compound, functional, remark, thermochemical threshold energy at 0 K [eV]
gas-phase dissociative electron attachment e⁻ + Zr(NMe2)2(OH)2 → Zr(NMe2)2(OH) + OH⁻, B2GP-PLYP-D3(BJ)//ωB97X-D3(BJ), not checked against measurements, 3.71